According to RPBE, the (101) surface of Sc2CoNi2Si [Amm2] (remark: on the first side of (101), next to Co, Ni, Sc and Si) has a ΔE‡(N2* dissociation, RPBE) of 0.93 eV, a RPBE activation energy for N2 dissociation from the gas phase of 0.27 eV, a dissociative chemisorption energy of N2 with fragments on neighbouring sites at the RPBE level of -2.04 eV and a RPBE transition-state energy for N2 dissociation of 0.27 eV.